LAK on r2SCAN geometries gives an O atom (bonded to 3 In and 1 Zn; 3.09 Å from the defect) at an O vacancy holding two H (charge 0; as two H on metals; the missing O was bonded to 1 In, 1 Ga and 1 Zn; nearest metals Ga at 1.8 Å, Zn at 2.2 Å, In at 2.3 Å, Zn at 2.8 Å and Ga at 3.6 Å) in amorphous InGaZnO4 (a-InGaZnO4) (remark: such values missed their lab check; a learned potential made the glass; includes a lasting rearrangement of the glass) an oxygen-17 quadrupolar coupling C_Q of -3.36 MHz.
r2SCAN meta-GGA gives a (10-10)-oriented hexagonal ruthenium surface [P6_3/mmc] (16.4 Å thick slab, relaxed (1×1) surface, cleaved between atomic layers 1.56 Å apart) (remark: r2SCAN probably overstates the clean faces' magnetism) a work function of 4.8 eV. In experiments on Ru (hcp, P63/mmc), the work function is 5.14 eV (single crystal, (10-10) face).
r2SCAN+rVV10 gives tetrakis(dimethylamido)hafnium adsorbed on a full inhibitor layer of butylphosphonic acid (bound by BuPO3H2 + OH* → PC4H10O3* + H2O; 3.4 per nm²) on amorphous SiO2 with 4.1 OH/nm² (supercell area of 1.45 nm²) (remark: one patch of a glass that a learned potential made; the slab has a lower form) a shortest distance from the molecule's H to an inhibitor's O of 2.46 Å, a precursor Hf height above the top non-hydrogen atom of the undisturbed layer of 0.3 Å and a Bader charge of the adsorbate of 0.02 e.
PBEsol ΔSCF on r2SCAN+rVV10 geometries predicts that a Br atom (bonded to Al of the surface) of reacted SiBr4 (split into Br3HOSi (with OH from the slab, with no bond to the surface) and Br (on Al)) on amorphous Al2O3 with 7.2 OH per nm² (coverage 0.90 per nm²) (remark: not checked against measurements; one small patch, and a learned potential made the glass; the surface is metastable, as it has a lower form; other products may be lower) has a Br 3d5/2 CLS vs. Si-bonded Br in gas-phase SiBr4 of -2.64 eV.